Simulation summary

Compound	Space group	Method	Result
Pa₂SrCs₂S₇	I4/mmm	r2SCAN+rVV10	distance between the nearest protactinium and sulfur atoms 2.49 Å; distance between the nearest strontium and sulfur atoms 3.45 Å; distance between the nearest cesium and sulfur atoms 3.52 Å
AgRhSc₂	Fm3̄m	r2SCAN	distance between the nearest scandium and silver atoms 2.87 Å; distance between the nearest scandium and rhodium atoms 2.87 Å
Hf2RuIr	Cmcm	r2SCAN	distance between the nearest hafnium and iridium atoms 2.70 Å; distance between the nearest hafnium and ruthenium atoms 2.75 Å
SnGaKS₄	P1̄	r2SCAN+rVV10	distance between the nearest gallium and sulfur atoms 2.25 Å; distance between the nearest tin and sulfur atoms 2.36 Å; distance between the nearest potassium and sulfur atoms 3.16 Å
Al₈Zr₃Hf	R3m	r2SCAN	closest Al–Al contact distance 2.64 Å; distance between the nearest hafnium and aluminum atoms 3.09 Å; distance between the nearest zirconium and aluminum atoms 3.09 Å
AuAg₃SeS	I2₁3	r2SCAN	distance between the nearest gold and sulfur atoms 2.36 Å; distance between the nearest gold and selenium atoms 2.47 Å; distance between the nearest silver and sulfur atoms 2.67 Å; distance between the nearest silver and selenium atoms 2.73 Å
CuRhScY	F4̄3m	r2SCAN	distance between the nearest scandium and rhodium atoms 2.89 Å; distance between the nearest yttrium and copper atoms 2.89 Å; distance between the nearest yttrium and rhodium atoms 2.89 Å
Hf₂ON₂	P2₁/c	r2SCAN	distance between the nearest hafnium and nitrogen atoms 2.04 Å; distance between the nearest hafnium and oxygen atoms 2.09 Å
TaCs₂Cl₆	Fm3̄m	r2SCAN+rVV10	distance between the nearest tantalum and chlorine atoms 2.42 Å; distance between the nearest cesium and chlorine atoms 3.61 Å
ZnMn₂CrN	P4/mmm	r2SCAN	distance between the nearest chromium and nitrogen atoms 1.94 Å; distance between the nearest manganese and nitrogen atoms 1.99 Å; distance between the nearest manganese and zinc atoms 2.78 Å
LaCe2YS4	P2/m	r2SCAN	distance between the nearest yttrium and sulfur atoms 2.81 Å; distance between the nearest cerium and sulfur atoms 2.86 Å; distance between the nearest lanthanum and sulfur atoms 2.90 Å
AuCeCsSe₃	Cmcm	r2SCAN+rVV10	distance between the nearest gold and selenium atoms 2.56 Å; distance between the nearest cerium and selenium atoms 2.87 Å; distance between the nearest cesium and selenium atoms 3.58 Å
RuCr₃	P4/mmm	r2SCAN	closest Cr–Cr contact distance 2.53 Å; distance between the nearest chromium and ruthenium atoms 2.60 Å
LaMg2SnN	P4/mmm	r2SCAN	distance between the nearest magnesium and nitrogen atoms 2.28 Å; distance between the nearest lanthanum and nitrogen atoms 2.49 Å; distance between the nearest lanthanum and tin atoms 3.22 Å
Pu₃ZnTl₂O₁₂	C2/m	r2SCAN	distance between the nearest plutonium and oxygen atoms 1.84 Å; distance between the nearest zinc and oxygen atoms 2.05 Å; distance between the nearest thallium and oxygen atoms 2.83 Å
ZnLaFrSe₃	Cmcm	r2SCAN+rVV10	distance between the nearest zinc and selenium atoms 2.43 Å; distance between the nearest lanthanum and selenium atoms 2.98 Å; distance between the nearest francium and selenium atoms 3.70 Å
KAgTcCl6	P-31c	r2SCAN+rVV10	distance between the nearest technetium and chlorine atoms 2.36 Å; distance between the nearest silver and chlorine atoms 2.73 Å; distance between the nearest potassium and chlorine atoms 3.06 Å
WMnFeAl	F-43m	r2SCAN	distance between the nearest manganese and aluminum atoms 2.52 Å; distance between the nearest tungsten and iron atoms 2.52 Å; distance between the nearest tungsten and manganese atoms 2.52 Å
CuRh₃Y₂Ge₄	P4̄m2	r2SCAN	distance between the nearest rhodium and germanium atoms 2.41 Å; distance between the nearest copper and germanium atoms 2.47 Å; distance between the nearest yttrium and rhodium atoms 3.19 Å
Li3Mg2NpS6	C2/m	r2SCAN	distance between the nearest neptunium and sulfur atoms 2.60 Å; distance between the nearest magnesium and sulfur atoms 2.61 Å; distance between the nearest lithium and sulfur atoms 2.65 Å
Zn3GaCr8S16	R3m	r2SCAN	distance between the nearest gallium and sulfur atoms 2.32 Å; distance between the nearest zinc and sulfur atoms 2.33 Å; distance between the nearest chromium and sulfur atoms 2.39 Å
Sr₂GeTe₄	P2₁/m	r2SCAN+rVV10	distance between the nearest germanium and tellurium atoms 2.57 Å; distance between the nearest strontium and tellurium atoms 3.35 Å
RbNp2Cl8	P-1	r2SCAN+U	distance between the nearest neptunium and chlorine atoms 2.74 Å; distance between the nearest rubidium and chlorine atoms 3.34 Å
BaCe2AgS5	I4/mcm	r2SCAN	distance between the nearest silver and sulfur atoms 2.47 Å; distance between the nearest cerium and sulfur atoms 2.71 Å; distance between the nearest barium and sulfur atoms 3.43 Å